Simulation summary

When a single Ir adatom on Cu(100) under 3% of biaxial tension is calculated with transition-state theory on RPBE with r²SCAN+rVV10's prefactor (remark: not checked against measurements; the prefactor is assumed, and may be tenfold off), the rate per path of exchange with a surface atom (25 °C) is 7.4e+06 s⁻¹, the rate per path of exchange with a surface atom (100 °C) is 9.9e+07 s⁻¹, the rate per path of exchange with a surface atom (250 °C) is 1.9e+09 s⁻¹ and the rate per path of exchange with a surface atom (400 °C) is 9.8e+09 s⁻¹.